Simulation summary

When K2TiSb2Se6 [C2/m, #12] is calculated with r²SCAN+rVV10 shifted to the HSE06 gap, the index of refraction along a at a wavelength of 589 nm is 1.57, the real part of the refractive index for E ∥ b at 589 nm is 1.57 and the n(589 nm, E ⊥ ab) is 2.89.
We ran r²SCAN+rVV10 shifted to the HSE06 gap on C12H16CaK2N12O16 [C2/m, #12] and found that its 589 nm refractive index for polarization 25° off the c-axis is 1.45, its real part of the refractive index for E ∥ b at 589 nm is 1.77 and its refractive index at 589 nm in a direction 33° from the a axis is 1.80.
When PoS2 [C2/m] is calculated with r²SCAN shifted to the HSE06 gap + spin-orbit coupling, the refractive index at 589 nm in a direction 13° from the a axis is 3.21, the real part of the refractive index for E ∥ b at 589 nm is 5.20 and the 589 nm refractive index for polarization 11° off the c-axis is 5.80.
We ran r²SCAN+U+rVV10 shifted to the HSE06 gap on RbCdMnBr5 [C2/c, #15] and found that its refractive index at 589 nm in a direction 11° from the a axis is 1.85, its real part of the refractive index for E ∥ b at 589 nm is 1.87 and its 589 nm refractive index for polarization 11° off the c-axis is 1.90.
We ran r²SCAN shifted to the HSE06 gap on SrMg2Ti2O7 [Imm2] and found that its index of refraction along a at a wavelength of 589 nm is 2.16, its real part of the refractive index for E ∥ b at 589 nm is 2.08 and its n_c(589 nm) is 2.11.
We ran r²SCAN+rVV10 shifted to the HSE06 gap on Cs4AuHCl2 [P2/m, #10] and found that its refractive index at 589 nm nearly normal to the bc plane is 1.78, its real part of the refractive index for E ∥ b at 589 nm is 1.79 and its 589 nm refractive index for polarization 9° off the c-axis is 1.79.
We ran r²SCAN+rVV10 shifted to the HSE06 gap on C14H10FNO2 [P-1, #2] and found that its refractive index at 589 nm in a direction 33° from the a axis is 1.68, its 589 nm refractive index for polarization 44° off the c-axis is 1.86 and its index of refraction at 45° to the b-axis for a wavelength of 589 nm is 2.03.
When W2MoTe2Se4 [P3m1, #156] is calculated with r²SCAN+rVV10 shifted to the HSE06 gap, the index of refraction at 589 nm for light polarized perpendicular to the c-axis is 4.70 and the n_c(589 nm) is 3.51.
When Rb3LiCe2O6 [C2/m, #12] is calculated with r²SCAN shifted to the HSE06 gap, the n(589 nm, E ⊥ ab) is 1.85, the real part of the refractive index for E ∥ b at 589 nm is 1.95 and the index of refraction along a at a wavelength of 589 nm is 1.96.
We ran r²SCAN+rVV10 shifted to the HSE06 gap on CsCrP2Se2S5 [C2, #5] and found that its 589 nm refractive index for polarization 3° off the c-axis is 2.35, its real part of the refractive index for E ∥ b at 589 nm is 2.47 and its refractive index at 589 nm nearly normal to the bc plane is 2.60.
As measured, MnSO3(H2O)3 (gravegliaite, Pnma) has a refractive index of 1.596 (single crystal, at 589 nm, middle principal value). We ran r²SCAN+U+rVV10 shifted to the HSE06 gap on MnSO3·3H2O [P21/c, #14] and found that its refractive index at 589 nm nearly normal to the bc plane is 1.62, its real part of the refractive index for E ∥ b at 589 nm is 1.64 and its 589 nm refractive index for polarization 7° off the c-axis is 1.67.
When C10H8N4O14SYb2 [C2/c] is calculated with r²SCAN+rVV10 shifted to the HSE06 gap, the refractive index at 589 nm in a direction 31° from the a axis is 1.52, the real part of the refractive index for E ∥ b at 589 nm is 1.72 and the 589 nm refractive index for polarization 14° off the c-axis is 1.75.
When AgNb2PS10 [C2/c, #15] is calculated with r²SCAN+rVV10 shifted to the HSE06 gap, the refractive index at 589 nm nearly normal to the bc plane is 2.67, the real part of the refractive index for E ∥ b at 589 nm is 2.80 and the 589 nm refractive index for polarization 5° off the c-axis is 3.03.
We ran r²SCAN+rVV10 shifted to the HSE06 gap on Ba5Bi2O2 [C2/m, #12] and found that its real part of the refractive index for E ∥ b at 589 nm is 3.32, its 589 nm refractive index for polarization 37° off the c-axis is 3.73 and its refractive index at 589 nm in a direction 52° from the a axis is 4.21.
We ran r²SCAN+U shifted to the HSE06 gap on LiLa2WO6 [P21/c] and found that its real part of the refractive index for E ∥ b at 589 nm is 2.33, its refractive index at 589 nm in a direction 6° from the a axis is 2.40 and its 589 nm index of refraction with vibration direction nearly normal to (001) is 2.54.
We ran r²SCAN shifted to the HSE06 gap on Ca2Ag2IrO6 [C2/m, #12] and found that its real part of the refractive index for E ∥ b at 589 nm is 2.30, its refractive index at 589 nm in a direction 25° from the a axis is 2.33 and its 589 nm refractive index for polarization 31° off the c-axis is 2.67.